Computed values

Within OFR2, ScTiPd₆ in P4/mmm (+2% biaxial strain in the (001) plane, other dimensions held) is found to have a total energy per atom referenced to zero strain of 13.61 meV per atom and an average in-plane stress (tensile positive) of 7.044 GPa.
Within PBEsol, AgIn₃P₂Te₂ in P-4m2 is found to have a bulk modulus K of 55 GPa.
Within evGW@r²SCAN, C₄H₁₂I₄N₂ in P-1 (at 3 GPa) is found to have a theoretical bandgap of 4.02 eV.
Within HSE06, FeIrNi₆ in P4/mmm (remark: doubtful) is found to have an atomic volume of 11.6 Å3/atom.